First-principles data

| crystal | space group | system | functional | result |
|---|---|---|---|---|
| NbW2Si6 (niobium tungsten silicide) | C222 | +3% uniaxial strain along [100] | DFT (PBEsol) | longest Si bond length in the first coordination shell 2.799 Å; ⟨ε_⊥⟩ -0.486 % |
| Hf3Co2Si3 | Cmcm | -1% biaxial strain in the (001) plane | DFT (PBE) | longest Si bond length in the first coordination shell 2.945 Å; ε_zz (z normal to the (001) plane) 0.622 % |